Calculated properties

crystal & system & functional & remark & in-plane IR intensity per cell (x + y) [km/mol] \\
\hline
α-cristobalite SiO$_2$(101) with a single-silanol density of 4.9 nm⁻² & band of the antisymmetric C-H stretch of CH3 bonded to C (4 modes per cell) at the reacting site after the step O-H* + Ru(EtCp)(dmpd) → O-Ru(dmpd)* + EtCpH (dmpd = 2,4-dimethylpentadienyl), slab model with a cell area of 1.6 nm² & PBEsol & not checked against measurements; the product may have lower forms; rough, from few k-points & 22 \\